Computed values

| compound | symmetry | system | functional | remark | result |
|---|---|---|---|---|---|
| ordered Hf0.5Zr0.25Ti0.25N | Cm | - | GGA-PBEsol | doubtful: it includes the strain energy of another functional's geometry | ΔH_f -1.9 eV atom⁻¹ |
| ScInGa2O6 | P-3m1 | - | GGA-PBEsol | - | θ_D from the mean sound velocity 552.5 K |
| Li2Sn2O5 | Ccc2 | - | rigid-ion Morse (force field) | - | lowest Γ-point phonon frequency excluding acoustic modes (imaginary reported as negative) 57.21 1/cm |
| ScInAl2O6 | P-3m1 | at 6 GPa | GGA-PBEsol | - | calculated VBM–CBM gap 3.1 eV |
| MoReS3Se | P-6m2 | ε_biax = +3% in the (0001) plane, all other strains zero | WC | - | DOS near E_F (about ±0.4 eV) 0.495 states/eV per atom |
| disodium metasilicate | Cmc21 | - | GGA-PBE | - | calculated VBM–CBM gap 4.1 eV |
| AgCu | P3m1 | - | r2SCAN+D4 | - | DOS near E_F (about ±0.2 eV) 0.273 states/eV per atom; average electron speed at the Fermi level 11.87 10⁵ m/s |
| Ti4MoC5 | R-3m | +1% [0001] uniaxial strain | GGA-PBE | - | DOS near E_F (about ±0.2 eV) 0.246 states/eV per atom; elastic strain energy 1.309 meV per atom; axial stress under uniaxial loading (tensile positive) 4.379 GPa |